With RPBE at r²SCAN's lattice, we obtain for the C(Si)-C(i) complex in 4H-SiC (4H polytype, charge +1, Cs symmetry, local vibrational mode: the 3rd highest of 7) a harmonic frequency ω of 1096 cm-1.
Calculations on a single C-for-Ti substitution 1.3 Å deep in the Si-terminated C49-TiSi2(021) slab (axes a < c < b, C relaxes off the site) with RPBE on rescaled rev-vdW-DF2 geometries (remark: the same calculation in rev-vdW-DF2 missed its lab check on pure metals; the real surface would probably be partly covered by its own adatoms) yield a substitution energy of C for Ti (C referenced to gas-phase CH4 minus 2 H2, Ti to solid Ti) of 4.97 eV and a solute segregation energy (zero at the corresponding site 4.5 Å deep, negative where this site is more stable) of -0.83 eV.
With optB88-vdW//PBE0-D3(BJ), we obtain for the gas-phase reaction C2H6 → 2 CH3 a heat of reaction, ΔH, at 298 K of 366.0 kJ/mol.
Calculations on wurtzite-structure AlN with 8.33% of its cation sites occupied by Er (stress-free, Al44Er4N48 SQS supercell, one configuration) with r²SCAN+rVV10 yield an open-circuit LA velocity along c, vL^D of 9.49 km/s.